Simulation summary

amorphous TiO2 film surface with an areal OH density of 4.1/nm², reaction C4H9S* → C4H8 + S* + H* at a full inhibitor layer of butanethiol (bound by BuSH + OH* → C4H9S* + H2O; 2.7 per nm²), 1.46 nm² supercell / transition-state theory on r2SCAN+rVV10 (remark: this method missed its lab check on layers' densities and losses; one patch of a glass that a learned potential made; other bonds change too; the loss may only thin the layer; with estimated vibrations) / log₁₀ of the net reaction rate per surface site (s⁻¹) at 150 °C, side reactions ignored: -11.4 / log₁₀ of the net reaction rate per surface site (s⁻¹) at 250 °C, side reactions ignored: -6.8 / log₁₀ of the net reaction rate per surface site (s⁻¹) at 350 °C, side reactions ignored: -3.7 / log₁₀ of the net reaction rate per surface site (s⁻¹) at 450 °C, side reactions ignored: -1.4